| Formula | System | Functional | Remark | Al 2p3/2 binding energy shift relative to the substrate peak [eV] |
|---|---|---|---|---|
| bare amorphous Al2O3 | surface Al atom (bonded to 4 O; 2.4 Å below the adsorbate-free surface's top heavy atom) beside reacted ZnEt2 (split into C2H5Zn (on O) and C2H5 (on Al)), coverage 0.90 per nm² | PBEsol ΔSCF on r2SCAN+rVV10 geometries | its lab check passed, but had no case like this; one small patch, and a learned potential made the glass; other products may be lower | 0.34 |
| bare (10-10) face of AlN | surface Al atom (bonded to 3 N, and to Cl of the adsorbate; level with the adsorbate-free surface's top heavy atom; Al-N 1.84 to 1.95 Å, Al-adsorbate Cl 2.20 Å; one of 2 alike) beside intact adsorbed TaCl5, adsorption density 1.08 nm⁻² | HSE06 ΔSCF on r2SCAN+rVV10 geometries | its lab check passed, but had no case like this; partly dissociated, with a bond stretched by over 18%; at best metastable, as a reacted form is lower | 1.20 |